Computed values

RhGa in P213 by DFT-r2SCAN → colour CIELAB (L*) 80, colour CIELAB (a*) -1, colour CIELAB (b*) 17, colour CIELAB (C*) 17
La<sub>2</sub>SnBi in #63 by r2SCAN+rVV10 → colour CIELAB (L*) 71, colour CIELAB (a*) 1, colour CIELAB (b*) 0.00, colour CIELAB (C*) 1
Y5Ru4In in P4/mmm by DFT-r2SCAN → colour CIELAB (L*) 73, colour CIELAB (a*) 6, colour CIELAB (b*) 5, colour CIELAB (C*) 8
YbRhGe in #62 by DFT-r2SCAN → colour CIELAB (L*) 73, colour CIELAB (a*) 4, colour CIELAB (b*) 2, colour CIELAB (C*) 5
Ir2ZnB in P63/mmc by DFT-r2SCAN → colour CIELAB (L*) 83, colour CIELAB (a*) -5, colour CIELAB (b*) 7, colour CIELAB (C*) 8
Rh<sub>2</sub>Ga<sub>3</sub> in #164 by DFT-r2SCAN → colour CIELAB (L*) 77, colour CIELAB (a*) -3, colour CIELAB (b*) 9, colour CIELAB (C*) 10
BaN in #12 by r2SCAN+rVV10 → colour CIELAB (L*) 55, colour CIELAB (a*) 8, colour CIELAB (b*) 7, colour CIELAB (C*) 11
FeB-type YPt by DFT-r2SCAN → colour CIELAB (L*) 71, colour CIELAB (a*) 1, colour CIELAB (b*) -6, colour CIELAB (C*) 6
Sr<sub>2</sub>In<sub>3</sub>Ge in #8 by DFT-r2SCAN → colour CIELAB (L*) 81, colour CIELAB (a*) -3, colour CIELAB (b*) 0.00, colour CIELAB (C*) 3
ordered Pd<sub>7</sub>Ga<sub>0.5</sub>Al<sub>0.5</sub> in #123 by DFT-r2SCAN → colour CIELAB (L*) 85, colour CIELAB (a*) 1, colour CIELAB (b*) 5, colour CIELAB (C*) 5
Ta3Al5 in Cmmm by DFT-r2SCAN → colour CIELAB (L*) 78, colour CIELAB (a*) 1, colour CIELAB (b*) 5, colour CIELAB (C*) 5
ScNiCuAl in #216 by DFT-r2SCAN → colour CIELAB (L*) 75, colour CIELAB (a*) 0.00, colour CIELAB (b*) 13, colour CIELAB (C*) 13
Y<sub>3</sub>Ir<sub>8</sub>B<sub>6</sub> in #69 by DFT-r2SCAN → colour CIELAB (L*) 76, colour CIELAB (a*) 3, colour CIELAB (b*) 3, colour CIELAB (C*) 4
Y<sub>3</sub>Sn<sub>5</sub>Bi<sub>2</sub> in #65 by r2SCAN+rVV10 → colour CIELAB (L*) 84, colour CIELAB (a*) 1, colour CIELAB (b*) 0.00, colour CIELAB (C*) 1
Y<sub>6</sub>C<sub>2</sub>ON<sub>2</sub> in #12 by DFT-r2SCAN → colour CIELAB (L*) 61, colour CIELAB (a*) 0.00, colour CIELAB (b*) 6, colour CIELAB (C*) 6
Ti<sub>2</sub>Pd<sub>3</sub>In in #164 by DFT-r2SCAN → colour CIELAB (L*) 72, colour CIELAB (a*) 3, colour CIELAB (b*) 2, colour CIELAB (C*) 3
Ba2MgPt4Ga3 in P-4m2 by DFT-r2SCAN → colour CIELAB (L*) 80, colour CIELAB (a*) -2, colour CIELAB (b*) 14, colour CIELAB (C*) 14
MgIr<sub>2</sub>B<sub>2</sub> in #139 by DFT-r2SCAN → colour CIELAB (L*) 77, colour CIELAB (a*) -2, colour CIELAB (b*) -3, colour CIELAB (C*) 3
Sc5Au3 in P63/mcm by DFT-r2SCAN → colour CIELAB (L*) 75, colour CIELAB (a*) 5, colour CIELAB (b*) 5, colour CIELAB (C*) 7
Ta3GaSi in Cmmm by DFT-r2SCAN → colour CIELAB (L*) 76, colour CIELAB (a*) -1, colour CIELAB (b*) 4, colour CIELAB (C*) 4
LaPt<sub>3</sub>Ge in #99 by DFT-r2SCAN → colour CIELAB (L*) 78, colour CIELAB (a*) 3, colour CIELAB (b*) 3, colour CIELAB (C*) 4
Ta3Sb in Pm-3n by DFT-r2SCAN → colour CIELAB (L*) 78, colour CIELAB (a*) 2, colour CIELAB (b*) -3, colour CIELAB (C*) 4
Ca2Pd3AgAs4 in P-4m2 by DFT-r2SCAN → colour CIELAB (L*) 75, colour CIELAB (a*) 7, colour CIELAB (b*) 27, colour CIELAB (C*) 28
Ca<sub>2</sub>Pd<sub>4</sub>ZnSi<sub>3</sub> in #115 by DFT-r2SCAN → colour CIELAB (L*) 84, colour CIELAB (a*) 3, colour CIELAB (b*) 7, colour CIELAB (C*) 7